Simulation summary

formula & symmetry & system & method & remark & result \\
\hline
SrMg$_{30}$TiO$_{32}$ & P4/mmm & - & r2SCAN+U & - & first-neighbor distance r(Mg–O) 1.96 Å; first-neighbor distance r(Ti–O) 2.14 Å; first-neighbor distance r(Sr–O) 2.30 Å \\
TaMn$_{2}$Co$_{3}$ & Cmmm & - & r2SCAN & - & first-neighbor distance r(Ta–Co) 2.51 Å; first-neighbor distance r(Mn–Co) 2.52 Å \\
Sr$_{2}$Mg$_{4}$AgAu$_{3}$ & P$\bar{4}$m2 & - & r2SCAN & - & first-neighbor distance r(Mg–Au) 2.67 Å; first-neighbor distance r(Mg–Ag) 2.70 Å; first-neighbor distance r(Sr–Ag) 3.52 Å \\
C$_{7}$H$_{14}$ClNS$_{2}$Sn & P$\bar{1}$ & - & r2SCAN with spin–orbit coupling & - & spin-orbit-induced spin splitting in the valence band 0.00 meV; coefficient α of the SOC-induced valence-band spin splitting 0.00 eV Å; CB spin splitting 0.00 meV; spin-splitting coefficient α$_{CB}$ 0.00 eV Å \\
Hf4TiRh5 & P4/mmm & - & r2SCAN & - & n(Hf 5d) per atom summed over filled states 2.9; occupied Hf 5d band center relative to the Fermi level -3.32 eV; n(Ti 3d) per atom summed over filled states 2.7; occupied Ti 3d band center relative to the Fermi level -2.68 eV; n(Rh 4d) per atom summed over filled states 8.3; occupied Rh 4d band center relative to the Fermi level -3.46 eV \\
LiBaP & P$\bar{6}$m2 & - & r2SCAN+rVV10 & - & cell volume per atom 25.1 A^3/atom \\
Fe$_{2}$Al & Cmcm & - & r2SCAN & - & ε′(633 nm) -3.5; imaginary part of the dielectric constant at a wavelength of 633 nm 13 \\
Pt$_{2}$MnGa & P4/mmm & - & r2SCAN & - & interband imaginary permittivity ε″ at 3 eV 16; interband imaginary permittivity ε″ at 5 eV 7.9 \\
ZnIBr & Ima2 & - & r2SCAN+rVV10 shifted to the HSE06 gap & - & direct-transition absorption onset at α = 1 × 10⁴ cm⁻¹ 4.59 eV; calculated energy difference ΔE (absorption onset minus band gap) 0.07 eV; direct-transition absorption onset at α = 10 × 10⁴ cm⁻¹ 5.03 eV; linear absorption coefficient (direct transitions, 589 nm) 0.00 per μm; maximum theoretical PV efficiency for a 0.5-micrometer-thick absorber (direct absorption only) 0.0 % \\
Ca$_{2}$MnInO$_{5}$ & P2$_{1}$ & - & r2SCAN+U & - & ⟨V$_{Bader}$⟩(Ca) 11.8 Å^3; ⟨V$_{Bader}$⟩(Mn) 8.8 Å^3; ⟨V$_{Bader}$⟩(In) 11.6 Å^3; ⟨V$_{Bader}$⟩(O) 13.8 Å^3 \\
Ni$_{4}$GaGe$_{3}$ & Pmc2$_{1}$ & - & r2SCAN & - & n(Ge 4s) per atom summed over filled states 1.5; occupied Ge 4s band center relative to the Fermi level -9.32 eV; n(Ge 4p) per atom summed over filled states 2.9; occupied Ge 4p band center relative to the Fermi level -4.32 eV \\
DySCl & P2$_{1}$/c & - & r2SCAN & - & electron band mass 1.30 m₀ \\
SrNi$_{2}$Al$_{9}$ & I4$_{1}$/amd & - & r2SCAN & - & R(450 nm) 61 %; R(550 nm) 66 %; R(633 nm) 67 %; R(650 nm) 67 % \\
MgHfO$_{3}$ & Pnma & - & r2SCAN & - & m$_{e}$*[010] 0.99 m₀; effective mass of electrons along the crystallographic c axis 1.3 m₀; electron effective mass along a 1.4 m₀ \\
Sr$_{2}$Pd$_{2}$Ga & Fdd2 & - & r2SCAN & - & ε′(633 nm) -6.5; imaginary part of the dielectric constant at a wavelength of 633 nm 11 \\
Ni$_{7}$AlSb$_{2}$P$_{2}$ & I4/mmm & - & r2SCAN & - & optical absorption per unit volume of a small spherical particle in water between 400 and 700 nm 16 μm²/μm³; optical absorption per unit volume of a small spherical particle in water between 700 and 1350 nm 3.2 μm²/μm³ \\
TaTe5 & Cmcm & - & r2SCAN+rVV10 & - & bulk modulus 23 GPa \\
Rh$_{4}$GaGe$_{3}$ & R3 & - & r2SCAN & - & resistivity–mean free path product along the worst axis 16.8 ×10⁻¹⁶ Ω m² \\
Gd$_{2}$HfO$_{5}$ & C2/c & - & HSE06 & - & calculated minimum direct band gap 6.05 eV; calculated E$_{g}$^SOC 5.89 eV \\
Ba$_{6}$As$_{2}$PCl$_{3}$ & C2/m & - & r2SCAN+rVV10 shifted to the HSE06 gap & - & long-wavelength refractive index 2.36; high-frequency relative permittivity 5.56; refractive index at 589 nm 2.70; birefringence Δn at long wavelengths 0.014; Δn(589 nm) 0.019; direct-transition absorption onset at α = 1 × 10⁴ cm⁻¹ 1.77 eV \\
CsErS$_{2}$ & P6$_{3}$/mmc & - & r2SCAN+rVV10 & - & n(Cs 5p) per atom summed over filled states 5.9; cesium 5p band centre (filled states only, valence band top at zero) -8.00 eV; n(Er 5d) per atom summed over filled states 1.8; n(S 3p) per atom summed over filled states 4.9; sulfur 3p band centre (filled states only, valence band top at zero) -1.42 eV \\
KYZnSe$_{3}$ & Cmcm & - & r2SCAN+rVV10 shifted to the HSE06 gap & - & refractive index at 589 nm for light polarized along a 2.50; refractive index along the b axis at 589 nm 2.36; n (E ∥ c, λ = 589 nm) 2.50 \\
RuRh6Zn & P4/mmm & 99Ru Mössbauer spectrum & r2SCAN & - & isomer shift (IS) at the Ru site relative to Ru metal -0.08 mm/s; e²qQ for Ru -0.03 mm/s; electric field gradient (EFG) V$_{zz}$ at ruthenium nuclei -0.34 ×10²¹ V/m²; EFG asymmetry (Ru) 0.00 \\
ZrRh4Zn2Sn & P4/mmm & - & r2SCAN & metallic, and in good metals electrons carry most of the heat & Pugh's ratio B/G 2.89; compressional wave velocity 5.20 km s⁻¹; transverse sound velocity 2.53 km s⁻¹; mean sound velocity v$_{m}$ 2.84 km s⁻¹; θ$_{D}$ 342 K; κ$_{min}$ 0.93 W/mK \\
HoPtBi & F-43m & - & r2SCAN & - & solar absorptivity of the opaque material 54 %; VLT (10 nm film) 21 %; interband ε$_{2}$ averaged over 800–2500 nm 11 \\
Rb$_{2}$Li$_{2}$TiSe$_{4}$ & P4$_{2}$/mcm & - & r2SCAN+rVV10 shifted to the HSE06 gap & - & long-wavelength refractive index 2.12; high-frequency relative permittivity 4.49; refractive index at 589 nm 2.25; birefringence Δn at long wavelengths 0.005; Δn(589 nm) 0.009; direct-transition absorption onset at α = 1 × 10⁴ cm⁻¹ 3.16 eV \\
LaPd$_{4}$B & P6/mmm & - & r2SCAN & - & interband ε$_{2}$ averaged over 800–2500 nm 32 \\
Ca$_{2}$Rh$_{5}$Ge$_{4}$ & Fmmm & - & r2SCAN & - & ε′(633 nm) -2.3; imaginary part of the dielectric constant at a wavelength of 633 nm 13 \\
FrNiCl$_{3}$ & P6$_{3}$/mmc & - & r2SCAN+U+rVV10 & - & electron band mass 14.00 m₀ \\
Ca$_{4}$GaSi$_{3}$ & Pmm2 & - & r2SCAN & - & density of states at the Fermi level 0.22 per eV per atom \\
ordered Ba$_{0.5}$Sr$_{0.5}$BiO$_{3}$ & P2$_{1}$ & - & r2SCAN shifted to the HSE06 gap & - & long-wavelength refractive index 2.52; high-frequency relative permittivity 6.35; refractive index at 589 nm 4.46; birefringence Δn at long wavelengths 0.062; Δn(589 nm) 0.678; direct-transition absorption onset at α = 1 × 10⁴ cm⁻¹ 1.99 eV \\
FeS$_{2}$O$_{6}$ & P$\bar{1}$ & - & r2SCAN+U shifted to the HSE06 gap & - & direct-transition absorption onset at α = 1 × 10⁴ cm⁻¹ 3.98 eV; calculated energy difference ΔE (absorption onset minus band gap) 0.17 eV; direct-transition absorption onset at α = 10 × 10⁴ cm⁻¹ 5.44 eV; linear absorption coefficient (direct transitions, 589 nm) 0.00 per μm; maximum theoretical PV efficiency for a 0.5-micrometer-thick absorber (direct absorption only) 0.1 % \\